1. MgPbSe2 (space group P-1), neutral Se vacancy (next to 3 Mg and 3 Pb), 32-atom cell, from the pure elements: r²SCAN+SOC (remark: doubtful: it includes the strain energy of another functional's geometry) E_form 2.40 eV
2. La2Ni4GaSi3 (space group P-4m2, tetragonal), neutral Ga-on-Si antisite (4-fold site), 30-atom cell: r2SCAN electronic density of states near the Fermi level (within about 0.4 eV) 0.695 states/eV per atom
3. HfZr4PtS12 (space group C2/m, monoclinic): rev-vdW-DF2 CBM effective mass 0.70 m_0
4. Hf2Ir (space group I4/mmm), (100) surface, 8.1 Å film: PET-OMAD-S (machine-learned potential) E_surf 2.45 J m⁻²
5. Ti4FeRh(1 1 0) slab (space group P4/mmm, tetragonal), 4.2 Å film: r²SCAN+rVV10 E_surf 2.41 J m⁻²
6. PtNi3 (space group R-3m, rhombohedral): r2SCAN electronic density of states near the Fermi level (within about 0.4 eV) 1.137 states/eV per atom, spin polarization near the Fermi level -72.10 %, Voigt–Reuss–Hill shear modulus 91.90 GPa, VRH-averaged elastic modulus E 242.3 GPa, largest single-site spin moment (m_max) 0.892 μB, Voigt-Reuss-Hill Poisson ratio ν_VRH 0.318
7. In7P4Sb3 (space group P1, triclinic), neutral In-on-P antisite (site 3 of 4), 28-atom cell, from the pure elements: HSE06 (remark: doubtful: it includes the strain energy of another functional's geometry) E_form 2.28 eV
8. SbSe2 (space group C2/m, monoclinic): LDA computed energy band gap 0.58 eV
9. Hf4IrAu (space group P4/mmm, tetragonal): r²SCAN+D3(BJ) (remark: doubtful: it includes the strain energy of another functional's geometry) formation energy per atom -0.59 eV per atom
10. Ti3AgTe6 (space group R-3), (11-20) surface, 9.8 Å film: HSE06 electronic density of states near the Fermi level (within about 0.2 eV) 0.275 states/eV per atom
11. TaMo3C2N2(11-20) slab (space group P-6m2, hexagonal), 7.2 Å film: r2SCAN E_surf 3.10 J m⁻²
12. ScGaAlInN4 (space group Pm): optB88-vdW formation energy per atom -1.01 eV per atom
13. La2Pd2Te (space group P4/mbm), (100) surface, 3.9 Å film: mBEEF (remark: doubtful: it includes the strain energy of another functional's geometry) E_surf 0.83 J m⁻²
14. AgInSeTe (space group R3m, rhombohedral): MACE-MPA-0 (machine-learned potential) Voigt–Reuss–Hill shear modulus 9.23 GPa, VRH-averaged elastic modulus E 25.75 GPa, stiffness matrix element C11 58.36 GPa, stiffness matrix element C12 39.89 GPa, stiffness matrix element C13 29.20 GPa, stiffness matrix element C33 54.20 GPa
15. Y3SnTe2 (space group C2/c), Se substituting for Te (site 2 of 2), 1 in 12: r²SCAN+D3(BJ) energy of substitution -0.73 eV
16. Au5Ag4Ge (space group P4/mmm), (110) surface, 8.2 Å film: HSE06 WF 4.50 eV
17. NbRhCo2 (space group P4/mmm, tetragonal), neutral Rh vacancy, 32-atom cell, from the pure elements: HSE06 (remark: doubtful: it includes the strain energy of another functional's geometry) E_form 3.17 eV
18. 1T-VS2 (space group P-3m1, trigonal): optB88-vdW electronic density of states near the Fermi level (within about 0.4 eV) 0.660 states/eV per atom, spin polarization near the Fermi level 9.34 %, largest single-site spin moment (m_max) 0.542 μB
19. Sb2AsS2, neutral As vacancy in a sheet, 30-atom cell: HSE06 computed maximum gap around the Fermi energy 0.771 eV, computed energy gap between occupied and unoccupied states 0.000 eV
20. TaPd6Bi (space group P4/mmm, tetragonal), Cd incorporated on the Pd sublattice (next to 8 Pd and 4 Ta), 1 in 24: r2SCAN lattice parameter a 4.040 Å, unit cell dimension c 8.101 Å, doped-site bond distance d_avg, averaged over the 12 nearest neighbours 2.805 Å, lattice volume change on a per-atom basis 1.256 %
21. Pd2AuZn6 (space group P-62m, hexagonal): PET-OMAD-S (machine-learned potential) volume per atom 14.4 Å^3/atom
22. stannite Cu2ZnGeSe4 (space group I-42m, tetragonal), Sn incorporated on the Zn sublattice, 1 in 4: r2SCAN lattice parameter a 5.687 Å, unit cell dimension c 11.14 Å, doped-site bond distance d_avg, averaged over the 4 nearest neighbours 2.795 Å, lattice volume change on a per-atom basis 3.438 %
23. Sr2CaIr (space group Pnma, orthorhombic), neutral Ir vacancy, 32-atom cell: PBEsol electronic density of states near the Fermi level (within about 0.4 eV) 0.629 states/eV per atom
24. Al2O3(1 1 0) slab (space group C2/c, monoclinic), 9.3 Å film: optPBE-vdW electron affinity (EA) 4.11 eV [observed: Al2O3 (phase not stated): electron affinity = 1.92 eV]
25. Ni8In3AuZn4 (space group Immm, orthorhombic): PET-OMat-S (machine-learned potential) Debye temperature Θ_D from the average sound velocity 294.6 K
26. In2CS (space group P-4m2, tetragonal): PBE0+SOC computed energy band gap 1.87 eV
27. CoCuAl2 (space group Cmme, orthorhombic): r2SCAN Debye temperature Θ_D from the average sound velocity 580.3 K
28. TiNb3 (space group Fm-3m, cubic), neutral Nb vacancy (next to 8 Nb), 32-atom cell: r2SCAN mean outward NN displacement Δr around the defect -0.259 Å, largest displacement magnitude among host-lattice atoms 0.259 Å
29. Sc2FePt(1 1 0) slab (space group P4/mmm, tetragonal), 11.2 Å film: mBEEF WF 3.71 eV
30. MgPd4Zn2Ga (space group P4/mmm, tetragonal), neutral Pd vacancy, 32-atom cell: r2SCAN mean outward NN displacement Δr around the defect -0.031 Å, largest displacement magnitude among host-lattice atoms 0.091 Å
31. SrSeO4(1 0 0) slab (space group Cmcm, orthorhombic), 11.2 Å film: r²SCAN+D3(BJ)-ATM ionization potential 7.83 eV
32. YSc2Rh3 (space group P4/mmm, tetragonal), Ir incorporated on the Rh sublattice (13-fold site), 1 in 12: PBEsol energy of substitution -0.01 eV